Simulation summary

r²SCAN gives interstitial Pd at the perfect screw dislocation in Ge (space group Fd-3m) (Burgers vector 1/2⟨110⟩, line along ⟨110⟩, core structure: glide set, reconstructed with a double period, one defect per 16.1 Å of line) a distance from Pd to its nearest atom (in the bulk, charge 0) of 2.47 Å, a Löwdin charge of Pd (in the bulk, charge 0) of 0.37 e and a relaxation volume (in the bulk, charge 0) of 15.0 Å³.
r²SCAN gives Pd on Si's site at the Lomer edge dislocation in Si (space group Fd-3m) (Burgers vector 1/2⟨110⟩, line along ⟨110⟩, glide plane (001), core structure: 5/7 ring, one defect per 15.4 Å of line) (remark: the crystal between the cell's cores is strongly sheared) a distance from Pd to its nearest atom (in the bulk, charge 0) of 2.34 Å, a Löwdin charge of Pd (in the bulk, charge 0) of 0.38 e and a relaxation volume (in the bulk, charge 0) of -2.1 Å³.